Relaxed structures from a DFT study of these cases, among others:
- the reaction 1/2 N2(g) → N(surface) on initially bare Mo(211), after adsorbing 1.0 N per nm²
- the reaction N(g) → N(surface) on initially bare Mo(211), after adsorbing 1.0 N per nm²
- the reaction NH3(g) → N(surface) + 3/2 H2(g) on initially bare Mo(211), after adsorbing 1.0 N per nm²
- the removal of one surface atom as Mo(g) on initially bare Mo(211), after adsorbing 1.0 N per nm²
- the removal of one surface atom as Mo(g) on bare Mo(211)
- the reaction 1/2 N2(g) → N(surface) on initially bare Mo(211), after adsorbing 2.1 N per nm²
- the reaction N(g) → N(surface) on initially bare Mo(211), after adsorbing 2.1 N per nm²
- the reaction NH3(g) → N(surface) + 3/2 H2(g) on initially bare Mo(211), after adsorbing 2.1 N per nm²

They can include metastable forms and reference structures, such as a clean host or a free molecule. Learned potentials proposed many of the starting structures, and made any amorphous part.

The surface at one coverage (Mo64N, net moment 0.1 μB), relaxed in r2SCAN+rVV10 with the first 24 atoms held:
65
Lattice="10.8912 0 0 0 8.8926 0 0 0 28" pbc="T T F"
Mo 1.815 2.223 2
Mo 4.538 2.223 2
Mo 7.261 2.223 2
Mo 9.984 2.223 2
Mo 1.815 6.67 2
Mo 4.538 6.67 2
Mo 7.261 6.67 2
Mo 9.984 6.67 2
Mo 0.908 0 3.284
Mo 3.63 0 3.284
Mo 6.353 0 3.284
Mo 9.076 0 3.284
Mo 0.908 4.446 3.284
Mo 3.63 4.446 3.284
Mo 6.353 4.446 3.284
Mo 9.076 4.446 3.284
Mo 0 2.223 4.567
Mo 2.723 2.223 4.567
Mo 5.446 2.223 4.567
Mo 8.168 2.223 4.567
Mo 0 6.67 4.567
Mo 2.723 6.67 4.567
Mo 5.446 6.67 4.567
Mo 8.168 6.67 4.567
Mo 1.836 0.001 5.806
Mo 4.561 0.003 5.799
Mo 7.287 0.002 5.809
Mo 10.008 0 5.814
Mo 1.835 4.445 5.807
Mo 4.562 4.446 5.801
Mo 7.288 4.448 5.809
Mo 10.004 4.443 5.812
Mo 3.659 2.228 7.142
Mo 3.659 6.671 7.139
Mo 6.381 6.682 7.143
Mo 0.921 2.216 7.156
Mo 6.39 2.221 7.156
Mo 9.115 2.22 7.16
Mo 0.934 6.662 7.152
Mo 9.107 6.668 7.156
Mo 5.507 0.011 8.4
Mo 8.254 0.012 8.419
Mo 0.063 4.439 8.413
Mo 8.2 4.44 8.409
Mo 2.787 4.451 8.401
Mo 5.507 4.458 8.396
Mo 0.078 8.884 8.416
Mo 2.793 8.879 8.395
Mo 1.87 2.193 9.674
Mo 4.536 2.225 9.69
Mo 7.246 2.232 9.704
Mo 1.819 6.678 9.712
Mo 4.522 6.674 9.702
Mo 7.237 6.713 9.685
Mo 9.981 6.658 9.714
Mo 9.976 2.234 9.853
Mo 6.306 0.009 10.767
Mo 0.924 4.336 10.805
Mo 3.635 4.452 10.784
Mo 6.254 4.495 10.803
Mo 0.926 8.865 10.784
Mo 3.615 8.883 10.789
Mo 9.081 8.865 10.782
Mo 8.852 4.543 10.862
N 10.271 3.402 11.531

The surface at one coverage (Mo64N2, net moment 0.7 μB), relaxed in r2SCAN+rVV10 with the first 24 atoms held:
66
Lattice="10.8912 0 0 0 8.8926 0 0 0 28" pbc="T T F"
Mo 1.815 2.223 2
Mo 4.538 2.223 2
Mo 7.261 2.223 2
Mo 9.984 2.223 2
Mo 1.815 6.67 2
Mo 4.538 6.67 2
Mo 7.261 6.67 2
Mo 9.984 6.67 2
Mo 0.908 0 3.284
Mo 3.63 0 3.284
Mo 6.353 0 3.284
Mo 9.076 0 3.284
Mo 0.908 4.446 3.284
Mo 3.63 4.446 3.284
Mo 6.353 4.446 3.284
Mo 9.076 4.446 3.284
Mo 0 2.223 4.567
Mo 2.723 2.223 4.567
Mo 5.446 2.223 4.567
Mo 8.168 2.223 4.567
Mo 0 6.67 4.567
Mo 2.723 6.67 4.567
Mo 5.446 6.67 4.567
Mo 8.168 6.67 4.567
Mo 7.276 0.001 5.806
Mo 1.841 4.447 5.822
Mo 4.554 4.448 5.815
Mo 7.278 4.449 5.806
Mo 10.008 4.447 5.8
Mo 1.837 8.89 5.815
Mo 4.556 8.89 5.817
Mo 10.007 8.889 5.799
Mo 0.93 2.218 7.15
Mo 6.388 2.223 7.127
Mo 9.104 2.224 7.144
Mo 6.367 6.672 7.145
Mo 9.1 6.666 7.135
Mo 3.648 2.229 7.16
Mo 0.948 6.668 7.156
Mo 3.659 6.67 7.173
Mo 2.801 0.002 8.428
Mo 8.234 0.011 8.384
Mo 8.225 4.44 8.391
Mo 0.052 4.45 8.404
Mo 5.509 4.477 8.4
Mo 0.05 8.881 8.403
Mo 5.503 8.879 8.416
Mo 2.773 4.441 8.46
Mo 4.66 2.242 9.648
Mo 7.272 2.208 9.698
Mo 9.967 2.232 9.709
Mo 1.808 6.671 9.725
Mo 7.298 6.702 9.674
Mo 9.969 6.668 9.683
Mo 1.721 2.199 9.754
Mo 4.506 6.611 9.891
Mo 9.041 0.002 10.792
Mo 3.584 0.177 10.81
Mo 0.746 4.506 10.804
Mo 9.037 4.459 10.801
Mo 6.362 4.553 10.793
Mo 0.762 8.816 10.784
Mo 6.367 8.882 10.767
Mo 3.411 4.133 11.006
N 3.238 2.145 11.229
N 4.736 5.45 11.514

The surface at one coverage (Mo64N2), relaxed in r2SCAN+rVV10 with the first 24 atoms held:
66
Lattice="10.8912 0 0 0 8.8926 0 0 0 28" pbc="T T F"
Mo 1.815 2.223 2
Mo 4.538 2.223 2
Mo 7.261 2.223 2
Mo 9.984 2.223 2
Mo 1.815 6.67 2
Mo 4.538 6.67 2
Mo 7.261 6.67 2
Mo 9.984 6.67 2
Mo 0.908 0 3.284
Mo 3.63 0 3.284
Mo 6.353 0 3.284
Mo 9.076 0 3.284
Mo 0.908 4.446 3.284
Mo 3.63 4.446 3.284
Mo 6.353 4.446 3.284
Mo 9.076 4.446 3.284
Mo 0 2.223 4.567
Mo 2.723 2.223 4.567
Mo 5.446 2.223 4.567
Mo 8.168 2.223 4.567
Mo 0 6.67 4.567
Mo 2.723 6.67 4.567
Mo 5.446 6.67 4.567
Mo 8.168 6.67 4.567
Mo 1.837 0.002 5.813
Mo 4.559 0.001 5.804
Mo 10.006 0.005 5.812
Mo 1.833 4.443 5.814
Mo 4.557 4.443 5.804
Mo 7.286 4.446 5.803
Mo 10.011 4.448 5.815
Mo 7.285 8.892 5.801
Mo 3.645 2.215 7.149
Mo 6.389 2.23 7.144
Mo 3.659 6.661 7.139
Mo 6.38 6.66 7.133
Mo 0.928 2.226 7.166
Mo 9.115 2.223 7.151
Mo 0.938 6.673 7.158
Mo 9.106 6.681 7.151
Mo 0.081 0.02 8.41
Mo 8.197 0.015 8.397
Mo 0.044 4.443 8.415
Mo 5.511 4.442 8.393
Mo 8.252 4.447 8.4
Mo 2.79 4.452 8.404
Mo 2.796 8.88 8.408
Mo 5.511 8.872 8.384
Mo 4.595 2.197 9.658
Mo 7.261 2.214 9.689
Mo 7.231 6.639 9.682
Mo 1.83 6.654 9.719
Mo 4.536 6.671 9.707
Mo 9.975 6.727 9.696
Mo 9.977 2.214 9.836
Mo 1.885 2.272 9.806
Mo 0.924 0.088 10.807
Mo 3.668 4.353 10.807
Mo 6.359 4.444 10.773
Mo 9.01 4.517 10.806
Mo 6.274 8.84 10.811
Mo 8.855 8.823 10.846
Mo 3.658 8.868 10.784
Mo 0.715 4.57 10.864
N 10.296 1.065 11.521
N 2.113 3.399 11.509

The surface at one coverage (Mo64N4, net moment 1 μB), relaxed in r2SCAN+rVV10 with the first 24 atoms held:
68
Lattice="10.8912 0 0 0 8.8926 0 0 0 28" pbc="T T F"
Mo 1.815 2.223 2
Mo 4.538 2.223 2
Mo 7.261 2.223 2
Mo 9.984 2.223 2
Mo 1.815 6.67 2
Mo 4.538 6.67 2
Mo 7.261 6.67 2
Mo 9.984 6.67 2
Mo 0.908 0 3.284
Mo 3.63 0 3.284
Mo 6.353 0 3.284
Mo 9.076 0 3.284
Mo 0.908 4.446 3.284
Mo 3.63 4.446 3.284
Mo 6.353 4.446 3.284
Mo 9.076 4.446 3.284
Mo 0 2.223 4.567
Mo 2.723 2.223 4.567
Mo 5.446 2.223 4.567
Mo 8.168 2.223 4.567
Mo 0 6.67 4.567
Mo 2.723 6.67 4.567
Mo 5.446 6.67 4.567
Mo 8.168 6.67 4.567
Mo 10.006 0.007 5.822
Mo 1.828 4.446 5.821
Mo 4.548 4.448 5.826
Mo 7.285 4.448 5.801
Mo 1.824 8.89 5.82
Mo 4.543 8.884 5.821
Mo 7.282 8.891 5.806
Mo 10.007 4.446 5.852
Mo 3.651 2.222 7.12
Mo 6.366 2.226 7.106
Mo 0.961 6.669 7.12
Mo 6.372 6.669 7.147
Mo 0.932 2.221 7.163
Mo 9.1 2.243 7.169
Mo 3.645 6.66 7.154
Mo 9.093 6.669 7.15
Mo 0.027 0.025 8.423
Mo 5.496 0.002 8.392
Mo 8.222 0.004 8.391
Mo 2.753 4.445 8.427
Mo 5.488 4.421 8.353
Mo 8.191 4.455 8.435
Mo 2.762 8.875 8.412
Mo 0.078 4.44 8.505
Mo 1.861 2.195 9.645
Mo 10.148 6.683 9.559
Mo 4.526 2.243 9.666
Mo 7.246 2.193 9.688
Mo 4.577 6.609 9.693
Mo 10.017 2.284 9.767
Mo 7.177 6.613 9.751
Mo 1.857 6.766 9.788
Mo 3.611 4.416 10.749
Mo 6.274 0.077 10.835
Mo 3.635 8.856 10.792
Mo 6.276 4.305 10.938
Mo 8.896 4.67 10.876
Mo 8.908 8.61 10.867
Mo 0.661 0.243 10.985
N 8.83 6.658 11.167
N 2.074 7.871 11.466
N 9.968 1.264 11.722
Mo 8.237 2.207 12.01
N 7.583 3.95 12.375

The surface at one coverage (Mo64N4, net moment 0.3 μB), relaxed in r2SCAN+rVV10 with the first 24 atoms held:
68
Lattice="10.8912 0 0 0 8.8926 0 0 0 28" pbc="T T F"
Mo 1.815 2.223 2
Mo 4.538 2.223 2
Mo 7.261 2.223 2
Mo 9.984 2.223 2
Mo 1.815 6.67 2
Mo 4.538 6.67 2
Mo 7.261 6.67 2
Mo 9.984 6.67 2
Mo 0.908 0 3.284
Mo 3.63 0 3.284
Mo 6.353 0 3.284
Mo 9.076 0 3.284
Mo 0.908 4.446 3.284
Mo 3.63 4.446 3.284
Mo 6.353 4.446 3.284
Mo 9.076 4.446 3.284
Mo 0 2.223 4.567
Mo 2.723 2.223 4.567
Mo 5.446 2.223 4.567
Mo 8.168 2.223 4.567
Mo 0 6.67 4.567
Mo 2.723 6.67 4.567
Mo 5.446 6.67 4.567
Mo 8.168 6.67 4.567
Mo 1.829 0.004 5.813
Mo 4.553 0 5.814
Mo 7.277 0.006 5.82
Mo 9.994 0.002 5.82
Mo 1.826 4.443 5.815
Mo 4.559 4.441 5.812
Mo 7.28 4.441 5.822
Mo 10.002 4.447 5.829
Mo 0.941 2.226 7.144
Mo 9.111 2.227 7.147
Mo 0.927 6.667 7.148
Mo 3.654 6.67 7.118
Mo 6.375 6.67 7.145
Mo 9.103 6.671 7.129
Mo 3.641 2.22 7.15
Mo 6.365 2.223 7.155
Mo 2.768 0.016 8.401
Mo 8.201 0.042 8.44
Mo 2.777 4.41 8.385
Mo 8.202 4.408 8.434
Mo 5.491 4.459 8.415
Mo 0.06 8.868 8.422
Mo 5.494 8.878 8.409
Mo 0.029 4.477 8.462
Mo 1.904 6.645 9.649
Mo 7.394 6.657 9.636
Mo 4.592 2.196 9.713
Mo 10.101 2.206 9.658
Mo 4.5 6.674 9.706
Mo 9.927 6.681 9.73
Mo 7.186 2.226 9.778
Mo 1.797 2.29 9.862
Mo 3.537 0.028 10.774
Mo 3.555 4.333 10.781
Mo 0.883 8.692 10.815
Mo 8.876 0.246 10.857
Mo 8.939 4.151 10.867
Mo 6.165 4.69 10.881
Mo 6.197 8.629 10.869
Mo 0.645 4.779 11.068
N 8.748 2.208 11.276
N 6.041 6.664 11.255
N 0.496 6.755 11.28
N 1.947 3.431 11.517

The surface at one coverage (Mo64N6), relaxed in r2SCAN+rVV10 with the first 24 atoms held:
70
Lattice="10.8912 0 0 0 8.8926 0 0 0 28" pbc="T T F"
Mo 1.815 2.223 2
Mo 4.538 2.223 2
Mo 7.261 2.223 2
Mo 9.984 2.223 2
Mo 1.815 6.67 2
Mo 4.538 6.67 2
Mo 7.261 6.67 2
Mo 9.984 6.67 2
Mo 0.908 0 3.284
Mo 3.63 0 3.284
Mo 6.353 0 3.284
Mo 9.076 0 3.284
Mo 0.908 4.446 3.284
Mo 3.63 4.446 3.284
Mo 6.353 4.446 3.284
Mo 9.076 4.446 3.284
Mo 0 2.223 4.567
Mo 2.723 2.223 4.567
Mo 5.446 2.223 4.567
Mo 8.168 2.223 4.567
Mo 0 6.67 4.567
Mo 2.723 6.67 4.567
Mo 5.446 6.67 4.567
Mo 8.168 6.67 4.567
Mo 4.554 0.002 5.825
Mo 7.279 0.001 5.81
Mo 1.834 4.448 5.81
Mo 4.551 4.445 5.812
Mo 7.278 4.441 5.812
Mo 10 4.449 5.825
Mo 1.832 8.888 5.812
Mo 9.997 8.892 5.812
Mo 0.923 2.229 7.136
Mo 3.675 2.216 7.12
Mo 9.086 2.223 7.141
Mo 3.641 6.67 7.141
Mo 6.369 6.675 7.136
Mo 9.12 6.663 7.12
Mo 6.363 2.22 7.178
Mo 0.917 6.666 7.178
Mo 2.758 0.01 8.402
Mo 5.514 0.008 8.427
Mo 8.218 0.004 8.392
Mo 5.508 4.432 8.402
Mo 0.069 4.455 8.427
Mo 2.772 4.45 8.392
Mo 8.204 4.457 8.402
Mo 0.063 8.878 8.402
Mo 1.969 2.265 9.618
Mo 7.415 6.712 9.618
Mo 9.958 2.219 9.681
Mo 4.513 6.665 9.681
Mo 4.567 2.23 9.844
Mo 7.327 2.159 9.841
Mo 1.881 6.605 9.841
Mo 10.012 6.676 9.844
Mo 3.502 0.007 10.765
Mo 8.947 4.453 10.765
Mo 8.911 0.052 10.878
Mo 0.8 0.187 10.893
Mo 3.466 4.499 10.878
Mo 6.246 4.633 10.893
Mo 0.695 4.124 10.995
Mo 6.141 8.571 10.995
N 0.553 2.141 11.23
N 5.999 6.587 11.23
N 7.358 1.07 11.537
N 4.978 3.314 11.502
N 1.912 5.516 11.537
N 10.424 7.76 11.502

The surface at one coverage (Mo64N8, net moment 1.5 μB), relaxed in r2SCAN+rVV10 with the first 24 atoms held:
72
Lattice="10.8912 0 0 0 8.8926 0 0 0 28" pbc="T T F"
Mo 1.815 2.223 2
Mo 4.538 2.223 2
Mo 7.261 2.223 2
Mo 9.984 2.223 2
Mo 1.815 6.67 2
Mo 4.538 6.67 2
Mo 7.261 6.67 2
Mo 9.984 6.67 2
Mo 0.908 0 3.284
Mo 3.63 0 3.284
Mo 6.353 0 3.284
Mo 9.076 0 3.284
Mo 0.908 4.446 3.284
Mo 3.63 4.446 3.284
Mo 6.353 4.446 3.284
Mo 9.076 4.446 3.284
Mo 0 2.223 4.567
Mo 2.723 2.223 4.567
Mo 5.446 2.223 4.567
Mo 8.168 2.223 4.567
Mo 0 6.67 4.567
Mo 2.723 6.67 4.567
Mo 5.446 6.67 4.567
Mo 8.168 6.67 4.567
Mo 1.826 0.008 5.818
Mo 4.566 0.005 5.823
Mo 7.278 0.012 5.824
Mo 10 0.003 5.848
Mo 1.818 4.437 5.812
Mo 4.551 4.437 5.827
Mo 7.269 4.439 5.834
Mo 9.983 4.446 5.817
Mo 0.906 2.228 7.115
Mo 3.657 2.226 7.131
Mo 0.95 6.676 7.116
Mo 3.635 6.672 7.103
Mo 6.379 6.66 7.135
Mo 9.093 6.668 7.139
Mo 6.411 2.227 7.159
Mo 9.077 2.222 7.191
Mo 2.726 8.88 8.347
Mo 5.485 0.014 8.432
Mo 8.227 0.004 8.41
Mo 8.209 4.443 8.44
Mo 0.037 4.472 8.385
Mo 2.739 4.473 8.397
Mo 5.474 4.457 8.457
Mo 0.067 8.871 8.488
Mo 1.759 2.241 9.581
Mo 4.646 2.155 9.62
Mo 10.14 6.622 9.575
Mo 4.537 6.75 9.578
Mo 7.273 6.73 9.699
Mo 10.066 2.25 9.783
Mo 1.903 6.688 9.805
Mo 7.213 2.21 10.014
Mo 3.356 0.273 10.854
Mo 3.44 4.189 10.887
Mo 0.731 4.459 10.927
Mo 8.833 8.711 10.87
Mo 8.819 4.666 10.98
N 3.147 2.236 11.142
Mo 5.941 4.706 11.074
N 8.806 6.709 11.191
Mo 5.891 8.664 11.31
N 5.836 6.656 11.377
N 10.181 3.309 11.473
N 7.439 0.866 11.614
N 7.332 3.552 11.614
N 2.241 5.613 11.728
Mo 3.842 6.71 12.068
N 4.303 8.525 12.526

The surface at one coverage (Mo64N12), relaxed in r2SCAN+rVV10 with the first 24 atoms held:
76
Lattice="10.8912 0 0 0 8.8926 0 0 0 28" pbc="T T F"
Mo 1.815 2.223 2
Mo 4.538 2.223 2
Mo 7.261 2.223 2
Mo 9.984 2.223 2
Mo 1.815 6.67 2
Mo 4.538 6.67 2
Mo 7.261 6.67 2
Mo 9.984 6.67 2
Mo 0.908 0 3.284
Mo 3.63 0 3.284
Mo 6.353 0 3.284
Mo 9.076 0 3.284
Mo 0.908 4.446 3.284
Mo 3.63 4.446 3.284
Mo 6.353 4.446 3.284
Mo 9.076 4.446 3.284
Mo 0 2.223 4.567
Mo 2.723 2.223 4.567
Mo 5.446 2.223 4.567
Mo 8.168 2.223 4.567
Mo 0 6.67 4.567
Mo 2.723 6.67 4.567
Mo 5.446 6.67 4.567
Mo 8.168 6.67 4.567
Mo 1.839 4.467 5.826
Mo 4.542 4.455 5.815
Mo 7.285 4.467 5.826
Mo 9.988 4.455 5.815
Mo 1.819 8.883 5.816
Mo 4.561 8.872 5.827
Mo 7.265 8.883 5.816
Mo 10.007 8.872 5.827
Mo 0.944 2.207 7.071
Mo 3.666 2.239 7.07
Mo 6.389 2.207 7.071
Mo 9.112 2.239 7.07
Mo 0.935 6.662 7.177
Mo 3.658 6.678 7.176
Mo 6.38 6.662 7.177
Mo 9.103 6.678 7.176
Mo 0.092 4.47 8.364
Mo 5.537 4.47 8.364
Mo 2.813 8.87 8.369
Mo 8.258 8.87 8.369
Mo 2.785 4.513 8.47
Mo 8.23 4.513 8.47
Mo 0.061 8.826 8.474
Mo 5.507 8.826 8.475
Mo 1.905 2.159 9.56
Mo 7.351 2.159 9.56
Mo 4.629 2.293 9.56
Mo 10.074 2.292 9.56
Mo 4.466 6.233 10.051
Mo 9.912 6.233 10.051
Mo 1.744 7.117 10.063
Mo 7.19 7.117 10.064
N 2.655 5.373 10.453
N 8.101 5.373 10.453
N 5.377 7.972 10.461
N 10.822 7.972 10.461
Mo 3.731 0.088 10.889
Mo 9.177 0.088 10.889
Mo 1.004 4.371 10.884
Mo 6.45 4.371 10.884
Mo 0.865 0.8 11.302
Mo 6.311 0.8 11.302
Mo 3.587 3.655 11.297
Mo 9.033 3.655 11.297
N 4.567 1.786 11.648
N 10.012 1.787 11.648
N 1.844 2.674 11.645
N 7.289 2.674 11.645
N 4.945 5.11 11.719
N 10.391 5.11 11.719
N 2.224 8.238 11.721
N 7.67 8.238 11.721

The surface at one coverage (Mo64N12, net moment 0.4 μB), relaxed in r2SCAN+rVV10 with the first 24 atoms held:
76
Lattice="10.8912 0 0 0 8.8926 0 0 0 28" pbc="T T F"
Mo 1.815 2.223 2
Mo 4.538 2.223 2
Mo 7.261 2.223 2
Mo 9.984 2.223 2
Mo 1.815 6.67 2
Mo 4.538 6.67 2
Mo 7.261 6.67 2
Mo 9.984 6.67 2
Mo 0.908 0 3.284
Mo 3.63 0 3.284
Mo 6.353 0 3.284
Mo 9.076 0 3.284
Mo 0.908 4.446 3.284
Mo 3.63 4.446 3.284
Mo 6.353 4.446 3.284
Mo 9.076 4.446 3.284
Mo 0 2.223 4.567
Mo 2.723 2.223 4.567
Mo 5.446 2.223 4.567
Mo 8.168 2.223 4.567
Mo 0 6.67 4.567
Mo 2.723 6.67 4.567
Mo 5.446 6.67 4.567
Mo 8.168 6.67 4.567
Mo 1.829 0.009 5.803
Mo 4.574 0.022 5.832
Mo 7.26 0.01 5.828
Mo 9.999 0.019 5.822
Mo 1.846 4.444 5.824
Mo 4.546 4.434 5.818
Mo 7.283 4.423 5.829
Mo 9.987 4.431 5.832
Mo 0.938 2.223 7.145
Mo 9.096 6.645 7.086
Mo 0.927 6.667 7.081
Mo 3.681 6.673 7.066
Mo 6.391 6.68 7.079
Mo 3.685 2.208 7.168
Mo 6.377 2.229 7.206
Mo 9.084 2.219 7.174
Mo 0.033 0.032 8.398
Mo 8.265 0.034 8.398
Mo 0.056 4.415 8.371
Mo 2.781 4.411 8.447
Mo 5.52 4.439 8.373
Mo 2.791 8.873 8.35
Mo 5.515 0.065 8.541
Mo 8.236 4.38 8.515
Mo 1.893 6.729 9.501
Mo 1.675 1.985 9.639
Mo 4.577 6.609 9.564
Mo 10.113 6.639 9.628
Mo 7.328 6.728 9.56
Mo 4.37 2.505 10.063
Mo 7.172 1.73 10.187
Mo 9.905 2.72 10.167
N 0.082 0.981 10.342
N 2.66 3.563 10.416
N 8.039 3.529 10.491
N 5.27 0.852 10.586
Mo 6.348 4.49 10.877
Mo 1.043 4.551 10.926
Mo 9.347 8.885 10.852
Mo 3.416 8.727 11.024
Mo 8.999 5.239 11.32
Mo 6.233 8.083 11.29
Mo 3.489 5.265 11.463
N 7.249 6.194 11.624
N 4.509 7.095 11.637
N 7.718 0.546 11.682
N 4.825 3.747 11.679
N 9.981 7.139 11.73
N 10.351 3.835 11.777
Mo 1.045 7.215 11.913
N 2.139 8.736 12.293
N 1.865 5.699 12.581

The surface at one coverage (Mo64N12), relaxed in r2SCAN+rVV10 with the first 24 atoms held:
76
Lattice="10.8912 0 0 0 8.8926 0 0 0 28" pbc="T T F"
Mo 1.815 2.223 2
Mo 4.538 2.223 2
Mo 7.261 2.223 2
Mo 9.984 2.223 2
Mo 1.815 6.67 2
Mo 4.538 6.67 2
Mo 7.261 6.67 2
Mo 9.984 6.67 2
Mo 0.908 0 3.284
Mo 3.63 0 3.284
Mo 6.353 0 3.284
Mo 9.076 0 3.284
Mo 0.908 4.446 3.284
Mo 3.63 4.446 3.284
Mo 6.353 4.446 3.284
Mo 9.076 4.446 3.284
Mo 0 2.223 4.567
Mo 2.723 2.223 4.567
Mo 5.446 2.223 4.567
Mo 8.168 2.223 4.567
Mo 0 6.67 4.567
Mo 2.723 6.67 4.567
Mo 5.446 6.67 4.567
Mo 8.168 6.67 4.567
Mo 1.855 4.462 5.819
Mo 4.551 4.467 5.83
Mo 7.3 4.462 5.819
Mo 9.996 4.467 5.83
Mo 1.828 8.872 5.83
Mo 4.577 8.877 5.819
Mo 7.273 8.872 5.83
Mo 10.023 8.877 5.819
Mo 0.942 2.244 7.084
Mo 3.664 2.203 7.084
Mo 6.387 2.244 7.084
Mo 9.11 2.203 7.084
Mo 0.949 6.656 7.207
Mo 3.672 6.683 7.207
Mo 6.395 6.656 7.207
Mo 9.117 6.683 7.207
Mo 2.811 0.009 8.37
Mo 8.257 0.009 8.37
Mo 0.088 4.437 8.37
Mo 5.534 4.437 8.37
Mo 0.084 0.004 8.483
Mo 5.529 0.004 8.483
Mo 2.806 4.443 8.483
Mo 8.252 4.443 8.483
Mo 1.901 2.145 9.578
Mo 7.346 2.145 9.578
Mo 4.624 2.301 9.578
Mo 10.069 2.301 9.578
Mo 4.354 6.501 9.737
Mo 9.799 6.501 9.737
Mo 1.631 6.838 9.737
Mo 7.077 6.838 9.738
N 2.764 5.374 10.499
N 8.209 5.374 10.499
N 0.041 7.965 10.499
N 5.487 7.965 10.499
Mo 3.624 0.016 10.965
Mo 9.07 0.017 10.965
Mo 0.901 4.43 10.965
Mo 6.347 4.43 10.965
Mo 0.843 0.72 11.334
Mo 6.289 0.72 11.334
Mo 3.566 3.727 11.334
Mo 9.012 3.727 11.334
N 4.604 1.702 11.581
N 10.049 1.702 11.581
N 1.881 2.744 11.581
N 7.327 2.744 11.581
N 5.04 4.632 12.18
N 10.485 4.632 12.18
N 2.317 8.707 12.18
N 7.763 8.707 12.18

The surface at one coverage (Mo64N12, net moment 0.4 μB), relaxed in r2SCAN+rVV10 with the first 24 atoms held:
76
Lattice="10.8912 0 0 0 8.8926 0 0 0 28" pbc="T T F"
Mo 1.815 2.223 2
Mo 4.538 2.223 2
Mo 7.261 2.223 2
Mo 9.984 2.223 2
Mo 1.815 6.67 2
Mo 4.538 6.67 2
Mo 7.261 6.67 2
Mo 9.984 6.67 2
Mo 0.908 0 3.284
Mo 3.63 0 3.284
Mo 6.353 0 3.284
Mo 9.076 0 3.284
Mo 0.908 4.446 3.284
Mo 3.63 4.446 3.284
Mo 6.353 4.446 3.284
Mo 9.076 4.446 3.284
Mo 0 2.223 4.567
Mo 2.723 2.223 4.567
Mo 5.446 2.223 4.567
Mo 8.168 2.223 4.567
Mo 0 6.67 4.567
Mo 2.723 6.67 4.567
Mo 5.446 6.67 4.567
Mo 8.168 6.67 4.567
Mo 1.819 0.016 5.832
Mo 4.569 0.003 5.823
Mo 7.269 0.013 5.818
Mo 10.006 0.024 5.829
Mo 1.831 4.427 5.822
Mo 4.552 4.437 5.803
Mo 7.297 4.425 5.831
Mo 9.983 4.437 5.828
Mo 3.661 2.224 7.145
Mo 0.928 6.694 7.086
Mo 3.65 6.672 7.081
Mo 6.404 6.665 7.066
Mo 9.114 6.659 7.079
Mo 0.916 2.227 7.173
Mo 6.408 2.238 7.169
Mo 9.1 2.218 7.206
Mo 2.779 0.032 8.37
Mo 5.505 0.035 8.446
Mo 8.243 0.007 8.372
Mo 0.097 4.412 8.399
Mo 2.755 4.414 8.399
Mo 5.514 4.466 8.35
Mo 0.068 0.067 8.515
Mo 8.238 4.383 8.542
Mo 4.616 6.61 9.5
Mo 4.398 2.463 9.64
Mo 10.051 6.612 9.56
Mo 1.945 6.701 9.628
Mo 7.3 6.731 9.564
Mo 7.093 1.945 10.06
Mo 1.736 1.729 10.164
Mo 9.895 2.719 10.189
N 2.806 3.467 10.343
N 5.384 0.884 10.413
N 10.762 0.919 10.49
N 7.992 3.596 10.588
Mo 1.179 4.456 10.853
Mo 3.765 8.79 10.924
Mo 9.07 8.852 10.877
Mo 6.138 4.615 11.025
Mo 8.955 5.258 11.29
Mo 0.832 8.103 11.32
Mo 6.21 8.076 11.462
N 7.232 6.247 11.637
N 9.971 7.148 11.624
N 7.547 0.701 11.677
N 10.442 3.902 11.683
N 1.812 6.203 11.73
N 2.183 0.614 11.775
Mo 3.767 6.126 11.913
N 4.858 4.603 12.291
N 4.587 7.643 12.58

The surface at one coverage (Mo64N16, net moment 0.3 μB), relaxed in r2SCAN+rVV10 with the first 24 atoms held:
80
Lattice="10.8912 0 0 0 8.8926 0 0 0 28" pbc="T T F"
Mo 1.815 2.223 2
Mo 4.538 2.223 2
Mo 7.261 2.223 2
Mo 9.984 2.223 2
Mo 1.815 6.67 2
Mo 4.538 6.67 2
Mo 7.261 6.67 2
Mo 9.984 6.67 2
Mo 0.908 0 3.284
Mo 3.63 0 3.284
Mo 6.353 0 3.284
Mo 9.076 0 3.284
Mo 0.908 4.446 3.284
Mo 3.63 4.446 3.284
Mo 6.353 4.446 3.284
Mo 9.076 4.446 3.284
Mo 0 2.223 4.567
Mo 2.723 2.223 4.567
Mo 5.446 2.223 4.567
Mo 8.168 2.223 4.567
Mo 0 6.67 4.567
Mo 2.723 6.67 4.567
Mo 5.446 6.67 4.567
Mo 8.168 6.67 4.567
Mo 9.985 0.017 5.831
Mo 1.831 4.403 5.838
Mo 4.537 4.44 5.819
Mo 7.284 4.466 5.845
Mo 7.275 8.884 5.826
Mo 1.835 0.041 5.857
Mo 4.533 0.009 5.876
Mo 9.989 4.428 5.869
Mo 1.031 6.668 6.937
Mo 6.475 2.21 7.009
Mo 9.06 2.217 7.144
Mo 3.603 6.653 7.063
Mo 3.662 2.223 7.229
Mo 6.409 6.674 7.165
Mo 9.096 6.685 7.151
Mo 0.937 2.218 7.271
Mo 5.409 4.301 8.381
Mo 5.35 0.177 8.506
Mo 8.117 4.509 8.53
Mo 10.81 4.604 8.455
Mo 10.844 8.765 8.458
Mo 2.65 0.03 8.607
Mo 2.659 4.37 8.551
N 10.73 6.656 8.58
Mo 8.111 8.858 8.563
N 5.248 2.236 8.724
N 6.496 7.507 9.017
N 1.034 3.066 9.158
Mo 4.628 6.582 9.412
Mo 9.978 2.228 9.633
Mo 1.706 6.576 9.608
Mo 7.135 2.229 9.735
Mo 9.554 6.68 10.149
Mo 4.123 2.163 10.373
N 7.882 5.619 10.397
N 2.424 1.146 10.468
Mo 6.743 7.255 10.942
Mo 0.869 8.809 11.029
Mo 1.241 2.72 11.095
Mo 6.033 4.678 11.05
Mo 3.703 8.316 11.121
Mo 9.025 0.195 11.151
Mo 8.872 4.08 11.301
Mo 3.196 5.221 11.39
N 10.569 1.533 11.548
N 4.894 6.498 11.533
N 4.449 3.725 11.632
N 2.074 7.166 11.611
N 7.156 3.095 11.657
N 10.227 7.578 11.925
Mo 6.362 1.267 11.995
Mo 0.284 5.818 11.954
N 4.536 0.937 12.098
N 1.702 4.271 12.161
N 7.414 8.632 12.272
N 9.953 4.578 12.679
